According to the study of adsorption in HSE06+D4 (starting from r2SCAN's structures), the (0001) surface of PbSb2O6-type CaSb2O6 in P-31m has an E_ads of H₂O (HSE06+D4) of -1.24 eV.

According to the study of adsorption in HSE06+D4 (starting from r2SCAN's structures), the (0001) surface of ilmenite-type VCuO₃ in R3̄, No. 148 (slab: large) has an E_ads of H₂O (HSE06+D4) of -0.68 eV, an E_ads of NH₃ (HSE06+D4) of -1.10 eV and an adsorption energy of H₂O relative to that of NH₃ at the HSE06-D4 level of 0.42 eV.

According to the study of adsorption in HSE06+D4 (starting from r2SCAN's structures), the (101) surface of HfGe₂O₆ in P4₂/mnm, No. 136 has an E_ads of H₂O (HSE06+D4) of -0.77 eV.

At the the study of adsorption in HSE06+D4 (starting from r2SCAN's structures) level, the (100) surface of manganochromite (manganese(II) chromite) shows an E_ads of H₂O (HSE06+D4) of -0.62 eV.